In the lab, Ar (solid, Fm-3m) at ambient pressure shows a band gap of 14.3 eV (solid, not at room temperature). With DFT (r2SCAN), we obtain for hexagonal close-packed argon (pressure: 8 GPa) a computed lowest direct bandgap of 10.48 eV.

Calculations on Ca2SeTe in #187 with PBE0 yield a computed lowest direct bandgap of 3.860 eV.